Computed values

ωB97X-D3(BJ) gives the product complex of the gas-phase ligand exchange Co(tmeda)Cl2 + SiH2I2 → Co(tmeda)ClI + SiH2ClI (quartet; tmeda: tetramethylethylenediamine) a Co–Cl distance (bond broken in the reaction) of 3.61 Å, a Mayer bond order (MBO) of the Co–Cl bond cleaved during the reaction of 0.03, a Si–I distance (bond broken in the reaction) of 4.27 Å, a Mayer bond order (MBO) of the Si–I bond cleaved during the reaction of 0.00, a Co–I distance (bond formed in the reaction) of 2.54 Å and a Co–I Mayer BO (bond made in the reaction) of 0.91.